Computed values

| crystal | space group | system | method | result |
|---|---|---|---|---|
| trigonal Ga5AlN6 (gallium aluminum nitride) | No. 156 | - | r2SCAN+rVV10 | electron effective mass 0.21 m_0 |
| cubic SiBr4 | No. 215 | - | HSE06@PBE | calculated E_gap 4.7 eV |
| rhombohedral GeSn2C2 | No. 160 | - | PET-OMAD-S (machine-learned potential) | E_form 0.6 eV/atom |
| trigonal In2GaSb3 (indium gallium antimonide) | No. 156 | [0001] axis strained uniaxially by -1% | SevenNet-l3i5 (machine-learned potential) | E_strained − E_unstrained 0.456 meV atom⁻¹; stress along the uniaxial loading direction (positive for tension) -0.416 GPa |
| tetragonal Ba2HfO4 (barium hafnium oxide) | No. 139 | [001] axis strained uniaxially by -2% | GGA-PBE | E_strained − E_unstrained 3.504 meV atom⁻¹; stress along the uniaxial loading direction (positive for tension) -3.280 GPa |
| monoclinic Co4HfZrSi4 (cobalt hafnium zirconium silicide) | No. 12 | - | LDA | near-Fermi-level density of states (DOS, window half-width ≈ 0.2 eV) 0.529 states/eV per atom |
| trigonal BaMg2Sb2 (barium magnesium antimonide) | No. 164 | - | GW (G₀W₀@LDA) | calculated smallest valence-to-conduction band gap at the same k-point 2.028 eV |
| tetragonal Ca4ZnO5 (calcium zinc oxide) | No. 139 | - | GGA-PBE | electron effective mass 0.46 m_0 |